## gas-phase dissociation MnCpF → MnF + Cp
ωB97M-V//ωB97X-D3(BJ) results
remark: not checked against measurements
BDE(0 K): 3.35 eV

## AlMe3 adsorbed on β-Si3N4(0001) with 6.0 F and 6.0 NH per nm², molecular adsorption, coverage 0.67 nm⁻²
CCSD(T)-corrected RPA+rSE//r²SCAN+rVV10 results
remark: not checked against measurements; counts from the monomer, though the vapour can be largely dimers; at best metastable, as a reacted form is lower in r2SCAN+rVV10
E_ads (negative for stable adsorption): -0.64 eV

## surface reaction SiI₂N(C(CH₃)(NCH₃))(CH₃)(ads) → SiIN(C(CH₃)(NCH₃))(CH₃)(ads) + I(ads) on NiSi(111) (Ni/Si termination)
harmonic transition-state theory on r²SCAN+rVV10//rev-vdW-DF2 results
remark: the same calculation in rev-vdW-DF2 missed its lab check on barriers
log10 of the forward rate constant in s⁻¹ at 200 °C: 11.0
log10 of the forward rate constant in s⁻¹ at 300 °C: 11.2
log10 of the forward rate constant in s⁻¹ at 400 °C: 11.4
common logarithm of the rate constant of the back reaction in s⁻¹ per site, at 300 °C and unit coverages: 6.0

## cubic Ir in #225, free-standing (111) slab, 4 nm thick,, number of atomic layers: 18, T: 300 K, transport axis: [10-1]
RPBE on rescaled r²SCAN geometries results
remark: not checked against measurements; a lower magnetic state may have been missed
width-normalised Sharvin conductance GSh/W: 90.7 G₀/nm
G_ballistic/A: 1.74 ×10¹⁵ S/m²
area-normalized ballistic conductance relative to bulk: 0.872
bulk-normalized conductivity (CRTA, same τ as bulk): 0.742